Computed values

| formula | space group | theory | maximum current spin polarization in any direction (electron–phonon scattering only) [%] | magnitude of the mean phonon-limited current spin polarization [%] | ρel-ph (T = 300 K, lowest-resistivity direction) [μΩ-cm] |
|---|---|---|---|---|---|
| cubic MnCu3 | Pm-3m | DFT-PBEsol | 0.00 | 0.00 | 13.30 |